r²SCAN+SOC run on Ti2Rh in No. 63, neutral rhodium-site vacancy (V_Rh), 36 atoms/cell finished: D(E) averaged from about 0.4 eV below to about 0.4 eV above EF = 0.848 states/eV per atom